Calculated properties

[r²SCAN+rVV10 with HSE06 band edges] ZrTe2(0001) on a CaF2(111) substrate, fit 2 (remark: this method failed a lab check: a barrier's change between two metals on one substrate): electron barrier = 4.62 eV, hole barrier = 4.88 eV
[r²SCAN+rVV10 with HSE06 band edges] Pm-3m CuAu3(100) on Pnma YCuS2(100) (remark: this method failed a lab check: a barrier's change between two metals on one substrate): electron barrier = 0.797 eV, hole barrier = 1.85 eV
[r²SCAN+rVV10 with HSE06 band edges] Bi2Ru2O7(111) on an InSe(0001) (P63/mmc) substrate (remark: this method failed a lab check: a barrier's change between two metals on one substrate): electron barrier = -0.305 eV, hole barrier = 1.43 eV
[r²SCAN+rVV10 with HSE06 band edges] SrHg(100) on a BaGeO3(001) substrate (remark: this method failed a lab check: a barrier's change between two metals on one substrate): electron barrier = 1.51 eV, hole barrier = 3.99 eV
[r²SCAN+rVV10 with HSE06 band edges] Im-3m Ta(110) on F-43m GaP(110) (remark: this method failed a lab check: a barrier's change between two metals on one substrate): electron barrier = 1.08 eV, hole barrier = 1.13 eV
[r²SCAN+rVV10 with HSE06 band edges] Pt(111) on a SrCaSn(001) substrate (remark: this method failed a lab check: a barrier's change between two metals on one substrate): electron barrier = 0.670 eV, hole barrier = -0.0506 eV
[r²SCAN+rVV10 with HSE06 band edges] Mo3Ge(100) on a Sb2S3(100) substrate (remark: this method failed a lab check: a barrier's change between two metals on one substrate): electron barrier = 0.603 eV, hole barrier = 1.18 eV
[r²SCAN+rVV10 with HSE06 band edges] ML GaS on an IrTe2 electrode (remark: this method failed a lab check: a barrier's change between two contacts, against spectra): electron barrier = 1.25 eV, hole barrier = 2.02 eV
[r²SCAN+rVV10 with HSE06 band edges] Ir(111) on a Cs2ZrCl6(111) substrate (remark: this method failed a lab check: a barrier's change between two metals on one substrate): electron barrier = 1.52 eV, hole barrier = 3.41 eV
[r²SCAN+rVV10 with HSE06 band edges] Ag(110) on a SrGa4O7(110) substrate (remark: this method failed a lab check: a barrier's change between two metals on one substrate): electron barrier = 1.22 eV, hole barrier = 3.16 eV
[r²SCAN+rVV10 with HSE06 band edges] ML SnSe on a PtTe2 electrode (remark: this method failed a lab check: a barrier's change between two contacts, against spectra): electron barrier = 0.941 eV, hole barrier = 0.604 eV
[r²SCAN+rVV10 with HSE06 band edges] Pd(111) on an AlInAs2(100) [zincblende (110)] substrate, fit 4 (remark: this method failed a lab check: a barrier's change between two metals on one substrate): electron barrier = 0.588 eV, hole barrier = 0.810 eV
[r²SCAN+rVV10 with HSE06 band edges] Cr(110) on a NaHF2(01-12) substrate (remark: this method failed a lab check: a barrier's change between two metals on one substrate): electron barrier = 2.08 eV, hole barrier = 7.33 eV
[r²SCAN+rVV10 with HSE06 band edges] Ag3Sn(100) on a ScAl3C3(0001) substrate (remark: this method failed a lab check: a barrier's change between two metals on one substrate): electron barrier = 0.737 eV, hole barrier = -0.00695 eV
[r²SCAN with hybrid band edges] GaN covered by a-Hf0.8Ga0.2O1.9 (remark: a learned potential made the glass; this method failed a lab check: barrier for electrons): electron barrier = 1.57 eV
[r²SCAN+rVV10 with HSE06 band edges] Ta2Se3(10-1) on an InVO4(001) substrate (remark: this method failed a lab check: a barrier's change between two metals on one substrate): electron barrier = 1.94 eV, hole barrier = 2.71 eV
[r²SCAN with HSE06 band edges] ZrSi on CdSe(0001) (remark: this method failed a lab check: a barrier's change between two contacts on one III–V crystal; this method failed a lab check: a barrier's change between two nitrides or other such compounds on Si or Ge): electron barrier = -0.363 eV, hole barrier = 1.78 eV
[r²SCAN+rVV10 with HSE06 band edges] P42/mnm RuO2(100) on F-43m ZnSe(110) (remark: this method failed a lab check: a barrier's change between two metals on one substrate): electron barrier = 0.772 eV, hole barrier = 1.57 eV
[r²SCAN+rVV10 with HSE06 band edges] Fm-3m ThN(100) on P4mm PbTiO3(100) (remark: this method failed a lab check: a barrier's change between two metals on one substrate): electron barrier = 0.248 eV, hole barrier = 2.61 eV
[r²SCAN with HSE06 band edges] Sm/InGaP2(110) interface (remark: this method failed a lab check: a barrier's change between two contacts on one III–V crystal; this method failed a lab check: a barrier's change between two nitrides or other such compounds on Si or Ge; 4f levels left out): electron barrier = 0.755 eV, hole barrier = 0.978 eV
[r²SCAN with HSE06 band edges] V3Ge/SiGe(001) interface: electron barrier = 0.617 eV, hole barrier = 0.417 eV
[r²SCAN+rVV10 with HSE06 band edges] BaMoO3(111) on a MgGeN2(010) substrate (remark: this method failed a lab check: a barrier's change between two metals on one substrate): electron barrier = 1.65 eV, hole barrier = 2.52 eV
[r²SCAN+rVV10 with HSE06 band edges] ML MoSSe (Se side down) on an Y(0001) electrode (remark: this method failed a lab check: a barrier's change between two contacts, against spectra): electron barrier = 0.655 eV, hole barrier = 1.29 eV
[r²SCAN with hybrid band edges] GaN covered by a-SiO0.44N1.04 (remark: a learned potential made the glass; this method failed a lab check: barrier for electrons): electron barrier = 2.56 eV
[r²SCAN with HSE06 band edges] Tb/ZnS(001) interface (remark: this method failed a lab check: a barrier's change between two contacts on one III–V crystal; this method failed a lab check: a barrier's change between two nitrides or other such compounds on Si or Ge; 4f levels left out): electron barrier = 1.40 eV, hole barrier = 1.96 eV
[r²SCAN+rVV10 with HSE06 band edges] Pm-3m NiAl(111) on I4/mmm Ba2ZnN2(110), fit 4 (remark: this method failed a lab check: a barrier's change between two metals on one substrate): electron barrier = 0.0808 eV, hole barrier = 1.10 eV
[r²SCAN with HSE06 band edges] Pd2Ge/Ge(110) interface: electron barrier = 0.580 eV, hole barrier = 0.0728 eV
[r²SCAN+rVV10 with HSE06 band edges] NiS(02-21) on a LiAlSi(110) substrate (remark: this method failed a lab check: a barrier's change between two metals on one substrate): electron barrier = 0.251 eV, hole barrier = 0.213 eV
[r²SCAN+rVV10 with HSE06 band edges] monoclinic MoO2(10-1) on a ZnTe(110) substrate (remark: this method failed a lab check: a barrier's change between two metals on one substrate): electron barrier = 1.63 eV, hole barrier = 0.401 eV
[r²SCAN+rVV10 with HSE06 band edges] VB2(10-11) on a CaCd2As2(0001) substrate (remark: this method failed a lab check: a barrier's change between two metals on one substrate): electron barrier = 0.305 eV, hole barrier = 0.600 eV
[r²SCAN with hybrid band edges] 4H-SiC covered by a-Al0.6Hf0.4O1.03N0.44 (remark: a learned potential made the glass; this method failed a lab check: barrier for electrons): electron barrier = 0.636 eV
[r²SCAN+rVV10 with HSE06 band edges] SrPd5(10-10) on a BaMoO4(101) substrate, fit 2 (remark: this method failed a lab check: a barrier's change between two metals on one substrate): electron barrier = 0.454 eV, hole barrier = 5.07 eV